{"formula": "AgTe2", "sg": "P-3m1", "xc": "r2SCAN+rVV10", "width of the photon-energy interval showing hyperbolic behaviour [eV]": 0.00, "C* value in CIELAB colour space": 1, "L* value": 94, "a* (CIE 1976 L*a*b*)": -1, "CIE b*": 0.00, "lowest of the three principal plasma energies [eV]": 6.53}
{"formula": "BaHgSn", "sg": "P63/mmc, hexagonal", "xc": "r2SCAN+rVV10", "width of the photon-energy interval showing hyperbolic behaviour [eV]": 0.00, "C* value in CIELAB colour space": 11, "L* value": 74, "a* (CIE 1976 L*a*b*)": 5, "CIE b*": 10, "planar-surface α_s [%]": 49}
{"formula": "D022 TiAl3", "xc": "r2SCAN", "width of the photon-energy interval showing hyperbolic behaviour [eV]": 0.00, "C* value in CIELAB colour space": 6, "L* value": 79, "a* (CIE 1976 L*a*b*)": -5, "CIE b*": 2, "lowest of the three principal plasma energies [eV]": 4.14}
{"formula": "CaZn2", "sg": "P6/mmm, hexagonal", "xc": "r2SCAN", "width of the photon-energy interval showing hyperbolic behaviour [eV]": 0.00, "C* value in CIELAB colour space": 3, "L* value": 86, "a* (CIE 1976 L*a*b*)": 3, "CIE b*": 0.00, "lowest of the three principal plasma energies [eV]": 6.56}
{"formula": "YSbTe", "sg": "P4/nmm, tetragonal", "xc": "r2SCAN", "width of the photon-energy interval showing hyperbolic behaviour [eV]": 0.71, "C* value in CIELAB colour space": 10, "L* value": 64, "a* (CIE 1976 L*a*b*)": 5, "CIE b*": -9, "lowest of the three principal plasma energies [eV]": 0.84}
{"formula": "ScNiSi", "sg": "Pnma, orthorhombic", "xc": "r2SCAN", "width of the photon-energy interval showing hyperbolic behaviour [eV]": 0.00, "C* value in CIELAB colour space": 5, "L* value": 74, "a* (CIE 1976 L*a*b*)": 3, "CIE b*": 4, "lowest of the three principal plasma energies [eV]": 2.42}
{"formula": "Na2BaPt", "sg": "Cmcm", "xc": "r2SCAN", "width of the photon-energy interval showing hyperbolic behaviour [eV]": 0.00, "C* value in CIELAB colour space": 15, "L* value": 75, "a* (CIE 1976 L*a*b*)": 3, "CIE b*": 15, "lowest of the three principal plasma energies [eV]": 1.86}
{"formula": "CaGaC3", "sg": "P6/mmm, hexagonal", "xc": "r2SCAN", "width of the photon-energy interval showing hyperbolic behaviour [eV]": 0.00, "C* value in CIELAB colour space": 6, "L* value": 71, "a* (CIE 1976 L*a*b*)": -5, "CIE b*": -1, "lowest of the three principal plasma energies [eV]": 1.81}
{"formula": "Mg4Pt5ZnGe5", "sg": "Pnma, orthorhombic", "xc": "r2SCAN", "width of the photon-energy interval showing hyperbolic behaviour [eV]": 0.00, "C* value in CIELAB colour space": 5, "L* value": 77, "a* (CIE 1976 L*a*b*)": 4, "CIE b*": 2, "lowest of the three principal plasma energies [eV]": 3.58}
{"formula": "MgGa", "sg": "Pmma, orthorhombic", "xc": "r2SCAN", "width of the photon-energy interval showing hyperbolic behaviour [eV]": 0.00, "C* value in CIELAB colour space": 6, "L* value": 91, "a* (CIE 1976 L*a*b*)": 3, "CIE b*": 6, "lowest of the three principal plasma energies [eV]": 5.87}
{"formula": "Sc2InN", "sg": "P63/mmc, hexagonal", "xc": "r2SCAN+rVV10", "width of the photon-energy interval showing hyperbolic behaviour [eV]": 0.11, "C* value in CIELAB colour space": 8, "L* value": 76, "a* (CIE 1976 L*a*b*)": -1, "CIE b*": 8, "lowest of the three principal plasma energies [eV]": 2.16}
{"formula": "Sc6Rh4Sn", "sg": "P-6m2, hexagonal", "xc": "r2SCAN", "width of the photon-energy interval showing hyperbolic behaviour [eV]": 0.00, "C* value in CIELAB colour space": 1, "L* value": 73, "a* (CIE 1976 L*a*b*)": 1, "CIE b*": -1, "lowest of the three principal plasma energies [eV]": 2.35}
{"formula": "Sc3TaC2", "sg": "R-3m, rhombohedral", "xc": "r2SCAN", "width of the photon-energy interval showing hyperbolic behaviour [eV]": 0.00, "C* value in CIELAB colour space": 4, "L* value": 72, "a* (CIE 1976 L*a*b*)": 4, "CIE b*": 2, "lowest of the three principal plasma energies [eV]": 1.65}
{"formula": "CaInSn3Sb3", "sg": "Pm-3m", "xc": "r2SCAN+rVV10", "width of the photon-energy interval showing hyperbolic behaviour [eV]": 0.00, "C* value in CIELAB colour space": 5, "L* value": 91, "a* (CIE 1976 L*a*b*)": 0.00, "CIE b*": 5, "lowest of the three principal plasma energies [eV]": 5.89}
{"formula": "Au4Sn5", "sg": "Imm2, orthorhombic", "xc": "r2SCAN+rVV10", "width of the photon-energy interval showing hyperbolic behaviour [eV]": 0.00, "C* value in CIELAB colour space": 4, "L* value": 90, "a* (CIE 1976 L*a*b*)": -1, "CIE b*": 3, "lowest of the three principal plasma energies [eV]": 5.56}
{"formula": "Ac2Mo3Si4", "sg": "P21/c, monoclinic", "xc": "r2SCAN", "width of the photon-energy interval showing hyperbolic behaviour [eV]": 0.00, "C* value in CIELAB colour space": 1, "L* value": 75, "a* (CIE 1976 L*a*b*)": 1, "CIE b*": -1, "lowest of the three principal plasma energies [eV]": 1.34}